We ran transition-state theory on r2SCAN+rVV10 (no better than guessing on published processes) on the initial uptake of bis(ethylcyclopentadienyl)ruthenium with no inhibitor on bare Ru(0001) versus aminated monoclinic HfO2(001), with 3.8 bridging NH2 and 3.8 bridging OH per nm² (precursor at 10 Pa) (remark: this method missed its lab check on sticking probabilities; first steps on ideal surfaces, not a film's selectivity; the slab has a lower form; this approach missed its lab check on selectivity; uptake on Ru(0001) may be too high; uptake on nitrided HfO2 may be too high) and found that its log10 of the uptake rate on Ru(0001) over that on nitrided HfO2 (150 °C) is 20.6, its log10 of the uptake rate on Ru(0001) over that on nitrided HfO2 (250 °C) is 17.6 and its log10 of the uptake rate on Ru(0001) over that on nitrided HfO2 (350 °C) is 15.5.